Calculated properties

According to HSE06, SiO<sub>2</sub>/Si(001) interface with As substituted for Si, modeled with a dimer (1.69×10¹⁴ per cm²) (remark: includes band bending; an idealized interface; this method failed its lab check) has a ΔV<sub>dopant</sub> (electron energy, SiO<sub>2</sub> − Si) of -0.51 eV.
According to r2SCAN, SiO<sub>2</sub>/Si(110):B_Si, interface site, abrupt model (0.8×10¹⁴ per cm²) (remark: a nearly equal site gives another shift; includes band bending; an idealized interface; this method failed its lab check) has a ΔV<sub>dopant</sub> (electron energy, SiO<sub>2</sub> − Si) of 0.25 eV.
At the r2SCAN level, SiO<sub>2</sub>/Si(001) interface with Ga substituted for Si, modeled with a dimer (0.42×10¹⁴ per cm²) (remark: a nearly equal site gives another shift; includes band bending; an idealized interface; this method failed its lab check) shows a ΔV<sub>dopant</sub> (electron energy, SiO<sub>2</sub> − Si) of 0.28 eV.
According to HSE06, Sb in place of Si at the interface of SiO2 on Si(001), model with a dimer (1.69×10¹⁴ per cm²) (remark: a nearly equal site gives another shift; includes band bending; an idealized interface; this method failed its lab check) has a ΔV<sub>dopant</sub> (electron energy, SiO<sub>2</sub> − Si) of -0.62 eV.
At the HSE06 level, the SiO<sub>2</sub>/Si<sub>0.5</sub>Ge<sub>0.5</sub>(001) heterojunction with an interfacial Na interstitial (1.62×10¹⁴ per cm²) (remark: a nearly equal site gives another shift; includes band bending; a lone dopant may differ; an idealized interface; this method failed its lab check) shows a dopant-induced potential step at the SiO<sub>2</sub>/Si<sub>0.5</sub>Ge<sub>0.5</sub> interface (positive when SiO<sub>2</sub> bands rise relative to Si<sub>0.5</sub>Ge<sub>0.5</sub>) of -2.16 eV.
According to r2SCAN, interstitial copper at an abrupt SiO<sub>2</sub>/Si(001) interface (1.69×10¹⁴ per cm²) (remark: a nearly equal site gives another shift; includes band bending; an idealized interface; this method failed its lab check) has a ΔV<sub>dopant</sub> (electron energy, SiO<sub>2</sub> − Si) of -0.34 eV.